DFT results

DFT (LDA) gives the V_O× defect (site 1 of 3) in Sc₅CO₅ (C2/m) (33-atom cell) an average DOS within approximately ±0.4 eV of the Fermi level of 0.264 states/eV per atom.
optB88-vdW predicts that Au substituting for Ag in ZrNi4Ag (F-43m) (1 in 4) (remark: doubtful: it includes the strain energy of another functional's geometry) has a substitution energy of -0.60 eV.
DFT (LDA) gives the PuRu (110) surface (Pm3̄m) (7.0 Å film) (remark: doubtful) a magnetization M of 2.18 μB/atom.
hybrid DFT (HSE06) predicts that the YIr₂P₂ (100) surface (P4/nmm) (4.1 Å film) has a calculated E_gap of 0.00 eV.
DFT (PBEsol) predicts that LaY₂In₃Se₆ (C2/m) has a volume of 28.2 Å3/atom.
MS1 gives the Clᵢ× defect in Cs₂RhF₄Cl₂ (I4/mmm) (36-atom cell) a net μ_spin per cell of 3 μ_B and a largest on-site spin moment of 0.739 μ_B.
DFT (PBEsol) predicts that a (112̄0)-oriented surface of KHS (potassium hydrosulfide) (R3m) (9.8 Å film) (remark: doubtful: this method may have relaxed the cell to another structure than the given one) has an electron affinity χ of 1.61 eV.
DFT (r2SCAN) predicts that Sr₂AgCu₃As₄ (P4̄m2) has a lattice parameter a of 4.352 Å and a cell parameter along the c axis of 10.27 Å.
hybrid DFT (HSE06) predicts that the ZnInNO (010) surface (Pmc2₁) (11.6 Å film) has a calculated lowest direct band-gap energy E_dir of 1.330 eV.
hybrid DFT (HSE06) gives the Y₄ScCu₅ (110) surface (P4/mmm) (9.6 Å film) an E_vac − EF of 3.25 eV.
r²SCAN+D3(BJ) predicts that a 2D slab of Hf₂SSe₃ (P2/m) (2 layers) has an electron affinity χ of 5.06 eV.
r²SCAN+rVV10 gives La₃Au₂As₄ (C2/m) (remark: doubtful: it includes the strain energy of another functional's geometry) an E_f of -1.18 eV/atom.
hybrid DFT (HSE06) gives a (110) film of FePd2Zn (about 8 Å thick, with Ag for the outermost Zn) a calculated E_gap of 0.00 eV.
DFT (PBEsol) gives NaBaNb₂O₆ (P4/mmm) a bulk modulus of 190 GPa.
DFT (r2SCAN) predicts that a neutral Te interstitial in CdHg2SeTe2 (Imm2) (30-atom cell) has a calculated maximum bandgap in the neighbourhood of the Fermi energy of 0.221 eV and a calculated E_gap (HOMO-LUMO) of 0.221 eV.
r²SCAN+D3(BJ) predicts that a sheet of In2Sb2Se3Te3 (P1) (2 layers) has an average DOS within approximately ±0.2 eV of the Fermi level of 0.253 states/eV per atom.
hybrid DFT (HSE06) gives the Ti₂SnN (112̄0) surface (R3m) (7.7 Å film) an E_vac − EF of 3.57 eV.
hybrid DFT (HSE06) predicts that the Bi_P× defect in Ba₅Bi₂P (P1̄) (32-atom cell, from the pure elements) (remark: doubtful: it includes the strain energy of another functional's geometry) has an energy of formation of 0.54 eV.
hybrid DFT (HSE06) predicts that NiAs-type CoS (P63/mmc) has a calculated E_gap of 0.00 eV.
DFT (r2SCAN) gives the ScCoBN (100) surface (P4/nmm) (9.9 Å film) a surface energy γ of 2.59 J/m².
r²SCAN+rVV10 predicts that the Cu_In× defect in La₃Rh₂CuIn₃ (P31m) (27-atom cell, from the pure elements) (remark: doubtful: it includes the strain energy of another functional's geometry) has an energy of formation of 1.39 eV.
r²SCAN+rVV10 predicts that Mo substituting for Al in γ-TiAl (P4/mmm) (1 in 16) has a substitution energy of 0.82 eV.
DFT (r2SCAN) gives the Sb_Zn defect (next to 3 S and 1 Te) in Zn₄SSeTe₂ (R3m) (1 in 16) a substitution energy of 2.59 eV.
hybrid DFT (HSE06) gives the Cᵢ× defect in Pd₃Al (I4/mcm) (32-atom cell) an average DOS within approximately ±0.4 eV of the Fermi level of 0.261 states/eV per atom.